Calculated properties

At the PBEsol level, Be2AsN3 in Cmc2_1, orthorhombic (pressurized to 10 GPa) shows a wavenumber of the lowest-lying optical phonon at the Brillouin zone centre (negative if imaginary) of 206.0 cm^-1, an average electronic part of the relative permittivity of 5.302 and a directionally averaged long-wavelength refractive index of 2.303.
At the GW (G0W0@HSE06) level, TeSeO6 in R-3 (-1.2% uniaxial strain along [0001]) shows a computed direct band gap of 3.464 eV.
At the HSE06 level, La2Rh4NiPdB2 in I4/mmm shows a mean density of states in a window of roughly ±0.4 eV centred on E_F of 0.160 states/eV per atom, a G_H of 61.15 GPa, a VRH-averaged elastic modulus E of 163.8 GPa, a Γ-point frequency of the computational cell's topmost phonon branch of 582.5 cm^-1, an excess enthalpy over a mechanical mixture of P4/mmm LaRh2NiB and P4/mmm LaRh2PdB of -0.505 meV atom⁻¹ and a Hill-averaged Poisson ratio of 0.340.
According to PBEsol, CoAu2CuSn2 in Immm (-1.5% uniaxial strain along [100]) (remark: not the ground state) has a largest Sn–ligand distance in the first coordination shell of 2.845 Å and a mean transverse strain ε_trans of 0.561 %.
According to SCC-DFTB (tight binding), hcp Ag in P63/mmc (remark: without LO-TO splitting) has a highest phonon wavenumber at q = 0 (without LO–TO splitting) of 108 cm^-1.
At the PBEsol level, PtWZr6 in I4/mmm, tetragonal (pressurized to 1.5 GPa) shows a cell volume per atom of 19.7 Å³/atom.
According to rVV10, mercury(II) cyanamide in P2_1/c, monoclinic (+3% (010) biaxial strain, out-of-plane dimension fixed) has a computed band gap of 1.61 eV.
At the PBEsol level, Al3AsSb2 in I-4m2 (remark: doubtful) shows an average electronic part of the relative permittivity of 11.62 and a directionally averaged long-wavelength refractive index of 3.410.
At the PBEsol+U level, ordered Mg0.8Zn0.2Se in I-4m2, tetragonal shows a computed direct band gap of 2.223 eV.
According to HSE06+D3(BJ), SnTiZrS6 in P3m1, trigonal (remark: without LO-TO splitting) has a highest phonon wavenumber at q = 0 (without LO–TO splitting) of 393 cm^-1.
According to PET-MAD-S 1.6 (machine-learned potential), SnSi3 in P-4m2 (at 1 GPa) has a wavenumber of the lowest-lying optical phonon at the Brillouin zone centre (negative if imaginary) of 109.3 cm^-1.
At the r2SCAN level, SnMoTa3P3 in Amm2, orthorhombic (at the lattice parameters of Ta3MoAsP3) shows an electrical resistivity at 300 K of 98.2 uOhm cm.
At the PBEsol level, PdMo2Ti3 in P4/mmm, tetragonal shows a mean density of states in a window of roughly ±0.2 eV centred on E_F of 1.021 states/eV per atom, a Drude plasma energy ħω_p averaged over directions of 4.726 eV, an unscreened plasma energy in the basal plane of 5.114 eV, a Drude ħω_p (c-axis component) of 3.837 eV, an orientation-averaged ρλ product of 8.733 10⁻¹⁶ Ω m² and a ρλ perpendicular to the c-axis of 7.467 10⁻¹⁶ Ω m².
At the HISS level, Pt2CoAl3 in P4/mmm (+1.5% uniaxial strain along [110], other dimensions held) shows a mean density of states in a window of roughly ±0.2 eV centred on E_F of 0.203 states/eV per atom.
At the r2SCAN level, CoW in P4/mmm, tetragonal shows an enthalpy of formation of 0.19 eV per atom.
According to PBEsol, Al2GaB2N5 in R3m, rhombohedral has an enthalpy of formation of -0.90 eV per atom.